Crystal & Case & Method & Remark & Result \\
\hline
gaseous tris(acetylacetonato)cobalt (Co(acac)3) & O atom (bonded to C and Co; one of 6 alike), single molecule in vacuum & r2SCAN+rVV10 & - & O–C bond length 1.27 Å; O–Co bond length 1.88 Å \\
OH-terminated amorphous HfO$_{2}$ (6.7 OH nm⁻²) & tetrakis(dimethylamido)hafnium adsorbed on a full inhibitor layer of acetylacetone (enol) (bound by Hacac + OH* → C5H7O2* + H2O; 3.3 per nm²), surface cell area 1.19 nm², p = 10 Pa & transition-state theory on optB88-vdW//r2SCAN+rVV10 & not checked against measurements; one patch of a glass that a learned potential made; with estimated vibrations & log10 θ$_{eq}$ of the intact molecule at 250 °C, neglecting reactions -6.4 \\
α-cristobalite SiO$_{2}$(101) surface with 4.9 single silanol groups per nm² & O atom (in C7H11HfO2; bonded to C and Hf; accepting an H bond from O) of the adsorbed product of the step O-Hf(MeCp)2(OMe)* + H2O → O-Hf(MeCp)(OH)(OMe)* + MeCpH (earlier: Hf(MeCp)2Me(OMe) binds at O-H and loses Me as CH4), adsorbed at an areal density of 0.61/nm² & HSE06 ΔSCF on r2SCAN+rVV10 geometries & its lab check passed, but had no case like this; the product may have lower forms & BE(O 1s) relative to E$_{vac}$ of the surface prior to adsorption (single-line experimental calibration) 537.25 eV; O 1s CLS relative to the substrate component -0.70 eV \\
NH$_{2}$- and H-covered (10$\bar{1}$0) face of AlN (one NH$_{2}$ on each topmost aluminum, one H on each topmost nitrogen) & etch step *Al + *NH2 + HF(g) + H2O(g) → *Al-F + H2O(g) + NH3(g) (HF turning NH2 into NH3, with H2O as the proton's relay), lateral cell size: 0.93 nm² & RPBE//r2SCAN+rVV10 & not checked against measurements & pre-reaction coadsorption energy of the two molecules (negative values indicate binding) -0.71 eV; reaction energy from separated reactants to separated products -1.56 eV; ΔE$_{rxn}$ from isolated reactants to adsorbed products (before desorption) -0.48 eV; energy cost of releasing both volatile products from the surface into the gas phase -1.08 eV \\